DFT results

orthorhombic TaCo(110) surface [Cmcm], 12.7 Å thick film
functional: HISS
calculated band gap: 0.00 eV

monoclinic YScAlIn₃Te₆ [C2]
functional: DFT-HSE06
calculated band gap: 0.00 eV

tetragonal LaCoNiAs₂(100) surface [I4̄m2], 6.1 Å thick film
functional: DFT-HSE06
calculated band gap: 0.00 eV

cubic MgYPdAg(110) surface [F4̄3m], 21.6 Å thick film
functional: DFT-PBEsol
calculated band gap: 0.00 eV

tetragonal Rb₂MgCl₂Br₂(100) surface [I4/mmm], 10.0 Å thick film
functional: TASK
remark: doubtful: the result may have an error that comes from the set-up or the analysis
calculated band gap: 6.03 eV

tetragonal Fe₄Pt₅(110) surface [I4/mmm], 17.0 Å thick film
functional: DFT-r2SCAN
calculated band gap: 0.00 eV

monoclinic Na₂LaYTe₂S₂ [P2/m]
functional: B1WC
calculated band gap: 2.22 eV

VGaO3 [P63/mmc]
functional: DFT-PBEsol
calculated band gap: 0.00 eV

tetragonal Zr₅NbPt₂ [P4̄m2]
functional: DFT-HSE06
calculated band gap: 0.00 eV

MgZrRh [P4/nmm]
functional: DFT-HSE06
calculated band gap: 0.00 eV

monoclinic Sn₄PtS₃Se₇ [Cm], 2D slab, 2 layers thick
functional: r2SCAN+rVV10
calculated band gap: 1.06 eV

orthorhombic VPt₂Ni [F222]
functional: HISS
calculated band gap: 0.00 eV

orthorhombic SrPd₂Al(010) surface [Pmmn], 3.4 Å thick film
functional: mBEEF
calculated band gap: 0.00 eV

Sr6S5Se [C2/m]
functional: HSE12s
calculated band gap: 3.37 eV

orthorhombic Ni₃P(001) surface [Cmcm], 6.6 Å thick film
functional: HISS
calculated band gap: 0.00 eV
observed: bulk Ni3P (I-4): band gap = 0 eV (a metal, no gap)

monoclinic Ca₃Pd₂Au₇ [C2/m]
functional: DFT-PBEsol
remark: doubtful: it relaxed to a cell whose proportions differ from the given one's by over 8%
calculated band gap: 0.00 eV

ScInCrF6 [C2]
functional: DFT-HSE06
calculated band gap: 4.04 eV

rhombohedral ordered Rb₂S₀.₅Se₀.₅ [R3̄m]
functional: PBEsol+D3(BJ)
calculated band gap: 1.80 eV

Ir2Pt [I4/mmm], (100) surface, 8.2 Å film
functional: DFT-HSE06
calculated band gap: 0.00 eV

rhombohedral Ti₂Pt₃Cu₃(101̄0) surface [R32], 4.0 Å thick film
functional: DFT-HSE06
calculated band gap: 0.00 eV

monoclinic Hf₂TiS₅Se [Cm], 2D slab, 2 layers thick
functional: HISS
calculated band gap: 1.64 eV

rhombohedral Sc₂Te₃(0001) surface [R3̄c], 6.6 Å thick film
functional: HISS+SOC
calculated band gap: 1.71 eV

trigonal CaMg₂SbAs [P3m1]
functional: r2SCANh
calculated band gap: 1.79 eV

orthorhombic ordered Mg₀.₅Zn₀.₅Te [Pna2₁]
functional: DFT-HSE06
calculated band gap: 2.74 eV